Calculated properties

- La2ReO5 [I4/m], (101) surface, 9.9 Å film: PBEsol surface energy 1.11 J/m2